DFT results

crystal	space group	method	total magnetic moment per atom [μB/atom]
monoclinic Hg2B2O5	P21/m	r2SCAN+rVV10	0.00
rhombohedral LaLi6Sb3	R-3m	r2SCAN+rVV10	0.00
cubic thallium cadmium fluoride	-	r2SCAN	0.00
orthorhombic Be2LiBS4	Pmn21	PBE	0.00
MnVBr6	R-3	r2SCAN+U+rVV10	0.75
hexagonal ReTaTe2	P-6	r2SCAN+rVV10	0.00
tetragonal LuAgF4	I41/amd	r2SCAN+rVV10	0.00
cubic PdKF3	Pm-3m	r2SCAN	0.40